Calculated properties

formula; case; theory; remark; reactive adsorption energy from the gas (negative if exothermic) [eV]
Si(100)-(2×1) with one Cl on each dimer atom and adsorbed N2O; coverage 0.85 per nm², reacted: split into N2 (unbound) and O (on Si), 1 N-O bond opened; RPBE-D3//r²SCAN+rVV10; "not checked against measurements; other products may be lower"; -4.15